Formula; Space group; Theory; Shear modulus (Hill average) [GPa]; Young's modulus (Hill average) [GPa]; Highest zone-centre vibration of the computed cell [cm⁻¹]; Energy of mixing from Ga2O3 and Ti2O3 in the R-3c structure [meV/atom]; Poisson's ratio (Hill average); Longitudinal speed of sound in a polycrystal [km/s]
Ti3GaO6; R3, #146; MACE-MPA-0 (machine-learned potential); 62.44; 169.7; 460.3; 42.29; 0.359; 7.643